First-principles data

Crystal	Space group	Case	Functional	Result
rhombohedral ZnInGaO$_{4}$ (IGZO)	R3m, no. 160	tungsten substitutional on zinc	r2SCAN	Bader charge on W for defect charge state q = +4 3.02 e; Bader charge on W for defect charge state q = +3 2.70 e
tetragonal ZrSiO$_{4}$ (zirconium(IV) silicate)	I4$_{1}$/amd, no. 141	tungsten in an interstitial position	r2SCAN	Bader charge on W for defect charge state q = +6 3.06 e; Bader charge on W for defect charge state q = +5 2.71 e; Bader charge on W for defect charge state q = +2 1.63 e; Bader charge on W for defect charge state q = +1 1.28 e; Bader charge on W for defect charge state q = 0 0.90 e; Bader charge on W for defect charge state q = -1 0.56 e
monoclinic YAl$_{3}$N$_{4}$	Cm, no. 8	tungsten substitutional on aluminum, atomically ordered alloy, substitution at the 2a Wyckoff site, 4 neighbouring N atoms, average site–N distance 1.96 Å	r2SCAN	Bader charge on W for defect charge state q = +3 2.44 e; Bader charge on W for defect charge state q = +2 2.10 e; Bader charge on W for defect charge state q = 0 1.32 e; Bader charge on W for defect charge state q = -1 0.95 e
zinc blende ZnTe	-	tungsten substitutional on zinc	r²SCAN+rVV10	Bader charge on W for defect charge state q = +2 0.94 e; Bader charge on W for defect charge state q = -1 0.50 e; Bader charge on W for defect charge state q = -2 0.35 e
triclinic HfZrO$_{4}$ (hafnium zirconate)	P$\bar{1}$, no. 2	tungsten in an interstitial position, ordered phase of the alloy	r2SCAN	Bader charge on W for defect charge state q = +6 2.98 e; Bader charge on W for defect charge state q = +5 2.69 e; Bader charge on W for defect charge state q = +3 2.04 e; Bader charge on W for defect charge state q = +2 1.71 e; Bader charge on W for defect charge state q = +1 1.30 e; Bader charge on W for defect charge state q = 0 0.99 e
3R-MoS2	R3m	W on Mo's site	r²SCAN+rVV10	Bader charge on W for defect charge state q = 0 1.49 e